- NiHfTaO6 [P42nm]: DFT (PBE) calculated E_g^dir 0.16 eV
- RbCaO3(O2)2 [Pm]: r2SCAN meta-GGA ρ_calc 2.79 g/cm³, cohesive energy per atom 3.48 eV atom⁻¹